Simulation summary

At the PET-OMat-S (machine-learned potential) level, ordered Hf0.25Zr0.75Si0.75Ge0.25 (space group Pm) shows a shear modulus (Hill average) of 81.31 GPa and a Young's modulus (Hill average) of 203.3 GPa. At the MACE-MPA-0 (machine-learned potential) level, WTi3Si2Ta2 (space group Pm) shows a shear modulus (Hill average) of 48.34 GPa, a Young's modulus (Hill average) of 131.3 GPa, a Poisson's ratio (Hill average) of 0.359, a longitudinal speed of sound in a polycrystal of 4.737 km/s, a transverse speed of sound in a polycrystal of 2.224 km/s and an elastic Debye temperature of 296.8 K. According to DFT-PBEsol, cubic perovskite CsMgF3 has a shear modulus (Hill average) of 41.45 GPa, a Young's modulus (Hill average) of 104.2 GPa, an elastic constant C11 of 111.7 GPa, an elastic constant C12 of 51.44 GPa and an elastic constant C44 of 51.32 GPa. At the SevenNet-l3i5 (machine-learned potential) level, YLuF6 (space group P2/m) shows a shear modulus (Hill average) of 43.36 GPa, a Young's modulus (Hill average) of 112.1 GPa, a Poisson's ratio (Hill average) of 0.293, a longitudinal speed of sound in a polycrystal of 5.230 km/s, a transverse speed of sound in a polycrystal of 2.829 km/s and an elastic Debye temperature of 385.7 K. At the SevenNet-l3i5 (machine-learned potential) level, Hg8S7Se (space group P3m1) shows a shear modulus (Hill average) of 13.35 GPa, a Young's modulus (Hill average) of 36.67 GPa, an elastic constant C11 of 67.31 GPa, an elastic constant C12 of 41.58 GPa, an elastic constant C13 of 35.45 GPa and an elastic constant C33 of 73.68 GPa. At the SevenNet-0 (machine-learned potential) level, YInN2 (space group C2/m) shows a shear modulus (Hill average) of 72.12 GPa, a Young's modulus (Hill average) of 186.4 GPa, a Poisson's ratio (Hill average) of 0.292, a longitudinal speed of sound in a polycrystal of 5.978 km/s, a transverse speed of sound in a polycrystal of 3.239 km/s and an elastic Debye temperature of 446.5 K. According to MACE-MPA-0 (machine-learned potential), Ba2ZrSnO6 (space group P4/mmm) has a shear modulus (Hill average) of 82.97 GPa, a Young's modulus (Hill average) of 207.5 GPa, a Poisson's ratio (Hill average) of 0.250, a longitudinal speed of sound in a polycrystal of 6.234 km/s, a transverse speed of sound in a polycrystal of 3.598 km/s and an elastic Debye temperature of 481.8 K. At the MACE-MPA-0 (machine-learned potential) level, PtCoNiSi6 (space group I4mm) shows a shear modulus (Hill average) of 36.85 GPa, a Young's modulus (Hill average) of 102.7 GPa, an elastic constant C11 of 216.0 GPa, an elastic constant C12 of 110.5 GPa, an elastic constant C13 of 144.9 GPa and an elastic constant C33 of 212.5 GPa.